Computed values

Q: What does r2SCAN give for GaPdSm in Pnma, No. 62?
A: The real part of the dielectric function at 633 nm is -4.6 and the imaginary part of the relative permittivity at 633 nm is 14.

Task: estimate the r2SCAN result for Ti5KSe8 in C2/m, No. 12.
Answer: DOS(E_F) 0.42 per eV per atom